First-principles data

- PbBi2Se4 in R-3m, rhombohedral, sheet, 1 ML: rev-vdW-DF2 electron band mass 0.11 m_e